We ran HSE on a (10-10)-oriented surface of Ag3 Cu1 (R-3m) (8.1 Å thick film) and found that its calculated energy band gap is 0.00 eV.

We ran r²SCAN on La2Ni2AsP (P-6m2) and found that its calculated energy band gap is 0.00 eV.

We ran r²SCAN on a (001)-oriented surface of orthorhombic plumbous chloride (10.0 Å thick film) and found that its calculated energy band gap is 3.25 eV. In experiments on bulk PbCl2 (orthorhombic, Pnma), the band gap is 4.86 eV (5 K, from n=1 and n=2 excitons, assumed hydrogenic, exciton series).

We ran LDA on Mg1 Se4 Si1 Tl2 (I-42m) and found that its calculated energy band gap is 0.25 eV.

We ran r²SCAN0 on Sr2CuF8 (C2/m) and found that its calculated energy band gap is 1.83 eV.

When Al1 Ga1 S1 Se2 (Cc) is calculated with LDA, the calculated energy band gap is 2.00 eV.

We ran v2-sregTM on the (11-20) surface of ScAuSi (P-6m2) (6.3 Å film) and found that its calculated energy band gap is 0.00 eV.

We ran HSE on Li4 S1 Se5 Si2 (Cm) and found that its calculated energy band gap is 3.20 eV.

When N4 Ta1 W3 (C2) is calculated with HSE, the calculated energy band gap is 0.00 eV.

We ran LAK on Ge2 Se1 Sn1 Te2 (Cm) and found that its calculated energy band gap is 0.33 eV.

When Al2 Ba1 Po4 (I422) is calculated with r²SCAN, the calculated energy band gap is 1.39 eV.

When a (11-20)-oriented surface of F6 Ga1 In1 (R-3) (7.8 Å thick film) is calculated with HISS, the calculated energy band gap is 6.92 eV.

We ran HISS on the (101) surface of AuGaSe2 (I-42m) (5.1 Å film) and found that its calculated energy band gap is 2.93 eV.

When a (100)-oriented film of Co3 Ni2 Pt1 (thickness ≈ 11 Å, indices referred to the ordered cell, Fe substituted for the outermost Ni) is calculated with BEEF-vdW, the calculated energy band gap is 0.00 eV.

We ran r²SCAN on Al1 Ga1 Hf4 S1 (P-1) and found that its calculated energy band gap is 0.00 eV.

When a (110)-oriented surface of Al1 Co4 Ga3 (P4/mmm) (4.0 Å thick film) is calculated with r²SCAN, the calculated energy band gap is 0.00 eV.